Computed values

* GeSi2N4 (010) (P21/m, monoclinic), slab thickness = 5.9 Å: HSE06@PBE calculated bandgap 2.90 eV
* Ta2TiC3 (10-10) (P-3m1, trigonal), slab thickness = 10.8 Å: DFT-PBE calculated bandgap 0.00 eV
* GaAlAs2 (Pmc21, orthorhombic): DFT-PBEsol calculated bandgap 0.97 eV
* Na3In2CoO6 (C2/m): hybrid DFT (HSE06) calculated bandgap 4.18 eV